First-principles data

[SevenNet-l3i5 (machine-learned potential)] TlBr2I (space group P6_3/mmc, No. 194) (remark: without LO-TO splitting): maximum zone-center phonon frequency (no LO-TO splitting) = 189 cm-1